AcMgSiBr in R-3m; HSE06+D3(BJ); theoretical bandgap energy 1.30 eV
B20 rhenium monosilicide; r²SCAN; electron-phonon coupling constant λ 0.820; electron mean free path at room temperature 1.944 nm
Na2AlGaSe4 in I-4; HSE06; theoretical bandgap energy 3.25 eV
In2Al2PAs3 in P-4m2, +2% biaxial strain in the (110) plane, other dimensions held; rev-vdW-DF2 (remark: without LO-TO splitting); highest optical phonon frequency at Γ 350 1/cm
Al4N3As in Pmm2; HSE12s; theoretical bandgap energy 0.00 eV
IrCsSe2 in P-3m1, on the lattice of CsIrS2; r²SCAN; wavenumber of the lowest-lying optical phonon at the Brillouin zone centre (negative if imaginary) 69.73 1/cm; mean electronic dielectric constant ε_∞ 9.376; polarization-averaged long-wavelength refractive index 3.062
FeYSr2O6 in Fm-3m; MACE-MPA-0 (machine-learned potential) (remark: not the ground state; without LO-TO splitting); highest optical phonon frequency at Γ 635 1/cm
AgBO2 (silver metaborate) in I-42d; r²SCAN (remark: doubtful); hole effective mass m_h* harmonically averaged over directions 2.294 m0
rock salt zinc oxide, +3.6% shear strain between [110] and [001]; PBEsol; wavenumber of the lowest-lying optical phonon at the Brillouin zone centre (negative if imaginary) 231.9 1/cm
TeAsF in P3m1; HSE06+D3; V/N 21.3 Å^3/atom
FeZr2Ge in P21/m; r²SCAN; D_calc 7.247 g cm⁻³; ⟨d_NN⟩ 2.570 Å; cell length a 5.436 Å; length of lattice vector b 3.836 Å; c-axis length 7.295 Å; cell angle beta (conventional cell) 110.5 degrees
Co4YMg in F-43m; r²SCAN; V/N 14.4 Å^3/atom